DFT results

According to r2SCAN+rVV10 with HSE06 band edges, Mg vacancy in MgCdTe2 (R3m) has an emission bandwidth at 300 K for electron capture by a center of charge -1 of 0.36 eV.
According to HSE06, the (013) face of Ag<sub>2</sub>F<sub>7</sub>GaMg weberite (top layer 2 F, then F and F, from the bulk band edges) has a valence band maximum below the vacuum level of 7.95 eV.
According to HSE06, migration of the sodium interstitial in monoclinic HfO<sub>2</sub> (q=+1) (remark: this method missed its lab check) has a (-1 0 2) in-plane migration barrier of 2.69 eV.
According to r2SCAN with HSE06 band edges, Mo on Nb's site in Nb2O2(Se2O5)(SeO3)2 (Pc) (site 2a at 0 0.0 0) has a full width at half maximum of the emission band at 300 K for hole capture at charge 0 of 0.66 eV.